DFT results

| Formula | Theory | Result |
|---|---|---|
| tetragonal Ba2TiSi2O8(100) covered by cubic CdF2(111) | r²SCAN+rVV10 with HSE06 band edges | valence band lineup (film measured from the substrate) -1.09 eV; conduction band lineup (film measured from the substrate) -1.73 eV |
| Pnma PtSi(011) on Fm-3m LiF(100) | r²SCAN+rVV10 | shortest film–substrate distance 1.78 Å; interface dipole Δ 2.38 eV |